Calculations on a hafnium adatom on aluminum (100) with transition-state theory on RPBE with r2SCAN+rVV10's prefactor (remark: the same calculation in r2SCAN+rVV10 missed its lab check on barriers; the prefactor is assumed, and may be tenfold off; only a scale, as the barrier is under 3 kT) yield an atomic exchange rate per path, adatom with surface atom, at 400 °C of 2e+11 s⁻¹.

With transition-state theory on PBEsol with r2SCAN+rVV10's prefactor, we obtain for a single Au adatom on Cu(110) under 3% of biaxial tension (remark: not checked against measurements; the prefactor is assumed, and may be tenfold off) an atomic exchange rate per path, adatom with surface atom, at 25 °C of 120000 s⁻¹, an atomic exchange rate per path, adatom with surface atom, at 100 °C of 3.2e+06 s⁻¹, an atomic exchange rate per path, adatom with surface atom, at 250 °C of 1.3e+08 s⁻¹ and an atomic exchange rate per path, adatom with surface atom, at 400 °C of 1e+09 s⁻¹.

Calculations on one Co adatom on strained Au(111) (ε_xx = ε_yy = +1.5%) with transition-state theory on RPBE with r2SCAN+rVV10's prefactor (remark: not checked against measurements; the prefactor is assumed, and may be tenfold off) yield an atomic exchange rate per path, adatom with surface atom, at 25 °C of 4.1e+06 s⁻¹, an atomic exchange rate per path, adatom with surface atom, at 100 °C of 6.3e+07 s⁻¹, an atomic exchange rate per path, adatom with surface atom, at 250 °C of 1.4e+09 s⁻¹ and an atomic exchange rate per path, adatom with surface atom, at 400 °C of 7.8e+09 s⁻¹.

With transition-state theory on RPBE with r2SCAN+rVV10's prefactor, we obtain for a nickel adatom on silver (100) (remark: the same calculation in r2SCAN+rVV10 missed its lab check on barriers; the prefactor is assumed, and may be tenfold off) an atomic exchange rate per path, adatom with surface atom, at 25 °C of 1.9e+07 s⁻¹, an atomic exchange rate per path, adatom with surface atom, at 100 °C of 2.3e+08 s⁻¹, an atomic exchange rate per path, adatom with surface atom, at 250 °C of 3.8e+09 s⁻¹ and an atomic exchange rate per path, adatom with surface atom, at 400 °C of 1.8e+10 s⁻¹.